According to HISS, As4GaIn4P [R3m, No. 160] (+4.5% (0001) biaxial strain, out-of-plane dimension fixed) has a calculated bandgap of 0.43 eV.

According to HSE06, HgO3Sr2 [I4/mmm, No. 139] has an enthalpy of formation of -1.93 eV/atom.

At the rSCAN level, AlCaPt [P-62m, No. 189] shows a calculated bandgap of 0.00 eV.

According to PET-OMat-S (machine-learned potential), CuIr2Pt [Fm-3m, No. 225] (remark: doubtful: the cell is unstable against strain in DFT) has a c11 of 145.4 GPa, a c12 of 299.4 GPa and a c44 of 125.1 GPa.

According to r2SCAN, SiCN2 [Pmn21] (+3% biaxial strain in the (001) plane) has a lowest optical phonon frequency at Γ (imaginary shown as negative) of 97.95 cm^-1, an average high-frequency dielectric constant of 5.204 and a static refractive index n(0) averaged over directions of 2.281.

According to PBEsol, CsF6HgIn [P312, No. 149] has a calculated bandgap of 3.04 eV.

According to PBEsol0, tetragonal strontium carbide [I4/mmm, No. 139] (+2.4% (110) biaxial strain, out-of-plane dimension fixed) has a calculated bandgap of 3.71 eV.

According to r2SCAN+D3(BJ), Mg2Ti3 [R-3m, No. 166] (-2.4% (0001) biaxial strain, out-of-plane dimension fixed) has a calculated bandgap of 0.00 eV.

At the LDA level, Ag2WS4 (silver tungsten sulfide) [I-42m, No. 121] (uniaxial [100] strain of +3%) shows a strain energy per atom of 4.939 meV atom⁻¹ and a uniaxial normal stress (compression negative) of 2.385 GPa.

According to r2SCAN, SScTe3Tl2Y [Pm, No. 6] (remark: without LO-TO splitting) has an ω_max(Γ) of 248 cm^-1.

At the HSE06+BSE level, Hf2O6Sn [P-31m, No. 162] shows a lowest direct exciton binding energy of 0.523 eV and a refractive index n at 589 nm with electron-hole interaction of 2.136.

According to r2SCAN+SOC, ordered Sn0.5Si2.5P4 [Pm, No. 6] (remark: doubtful: the gap is so narrow that the bands may be inverted) has an average electron effective mass of 0.35 m_0.

According to r2SCAN, Cu2MnSb [Fm-3m, No. 225] has a density of 8.150 g/cc, an average nearest-neighbour interatomic distance of 2.719 Å, a lattice constant a of 6.279 Å and an avg. NN distance at the Cu site (8 neighbors) of 2.719 Å. Experiment gives Cu2MnSb (Fm-3m) a = 6.096 Å (Cu2MnAl type).

According to rVV10, CdI6Sn2 [C2/m, No. 12] has a lattice constant a of 15.92 Å, a lattice constant b of 4.448 Å, a c-axis length of 10.39 Å, a density of 5.141 g/cc, an average nearest-neighbour interatomic distance of 3.137 Å and an interaxial angle β in the conventional cell of 102.5 deg.

According to r2SCAN, ordered ZnS0.25Se0.75 [R3m, No. 160] has a lowest optical phonon frequency at Γ (imaginary shown as negative) of 45.11 cm^-1, an average lattice thermal conductivity at 300 K of 14.61 W/(m·K), a lattice thermal conductivity perpendicular to the c axis at 300 K of 15.16 W/(m·K) and an orientation-averaged phonon thermal conductivity at 300 K for isotopically pure material of 15.33 W/(m·K).

At the r2SCAN level, LiYS2 [I41/amd] (+1.6% biaxial strain in the (001) plane) shows a total (electronic + ionic) dielectric constant of 22.9.